Simulation summary

Zn2AuRhBa4 in P-6m2 by r2SCAN → median phonon energy weighted by contribution to the resistivity at 77 K 7.1 meV
Ni3C in R-3c by r2SCAN → median phonon energy weighted by contribution to the resistivity at 77 K 16 meV